| crystal | space group | system | theory | remark | result | measured |
|---|---|---|---|---|---|---|
| CoRhAl4 | R-3m | (11-20) surface, 4.1 Å film | PBE | - | E_surf 1.45 J m⁻² | - |
| PdGa5 | I4/mcm | silicon-on-gallium substitution (SiGa) (2-fold site), 1 in 20 | r2SCAN | - | near-Fermi-level density of states (DOS, window half-width ≈ 0.4 eV) 0.225 states/eV per atom | - |
| ZrPtSe4 | P2/m | two-dimensional structure, 4 layers | r2SCAN | doubtful: the cells may differ in a second way, such as a distortion that only some of them made, so their differences needn't come from the stated change | valence band maximum below the vacuum level 5.28 eV | - |
| ordered Cu2Sb0.5As0.5 | P4mm | neutral copper monovacancy (VCu) (next to 1 As, 4 Cu and 4 Sb), 24-atom cell, from the pure elements | MACE-MPA-0 (machine-learned potential) | - | E_f 0.05 eV | - |
| WGeSi | I4mm | (110) face, 9.2 Å film | PBEsol | - | E_surf 2.22 J m⁻² | - |
| Zn2TeSe | Pmc21 | - | PW91 | - | conduction-band effective mass 0.09 m_e | - |
| ordered Cd0.375Mg0.5Zn0.125S0.625Se0.375 | Cm | - | PBE | - | harmonic average of the effective mass of holes over crystal directions 0.575 m_e; Cd3Zn5S5Se3–Cd3Mg5S5Se3 mixing energy (Cm endmembers as reference) -0.723 meV per atom | - |
| ordered Ge0.1Si0.9 | I-4 | neutral germanium antisite on the silicon site (GeSi) (site 2 of 3), 40-atom cell | PBEsol | - | average outward relaxation of the first-neighbor shell around the defect 0.040 Å; maximum host-atom displacement 0.040 Å | - |
| GaSb-I | - | - | PBEsol | - | shear modulus (VRH average) 30.76 GPa; Young's modulus (Voigt–Reuss–Hill average) 76.90 GPa; elastic stiffness coefficient c11 80.08 GPa; elastic stiffness coefficient c12 36.91 GPa; elastic stiffness coefficient c44 39.00 GPa; ν_VRH 0.250 | shear modulus = 34 GPa (polycrystal, 298 K), Young's modulus = 76 GPa (sphalerite), C11 = 88.4 GPa (cubic, single crystal), C12 = 41.2 GPa (single crystal, 298 K, adiabatic), C44 = 43.24 GPa (single crystal, 293 K, ultrasonic), Poisson's ratio = 0.3 (sphalerite) |
| In2GaSb3 | I-4m2 | (100) face, 9.0 Å film | r²SCAN+D4 | doubtful: it includes the strain energy of another functional's geometry | E_surf 0.56 J m⁻² | - |
| 3R-MoSe2 | - | two-dimensional structure, 3 layers | PBE+D3(BJ) | - | energy of cleavage 0.58 J m⁻² | - |
| L10 MnGa | - | (110) face, 3.8 Å film | AM05 | - | magnetic moment 1.69 Bohr magnetons per atom | - |
| ordered In0.5Ga1.5AlAsN2 | Cm | - | SevenNet-0 (machine-learned potential) | - | bulk modulus 80 GPa | - |
| MgCd2O3 | P-3m1 | (10-10) face, 5.6 Å film | LDA | - | valence band maximum below the vacuum level 5.97 eV | - |
| ferroelectric LiNbO3 | R3c | (11-20) surface, 5.1 Å film | MACE-MPA-0 (machine-learned potential) | - | E_surf 0.80 J m⁻² | - |
| AlTaO4 | I41md | - | rSCAN | - | calculated band gap 3.11 eV | - |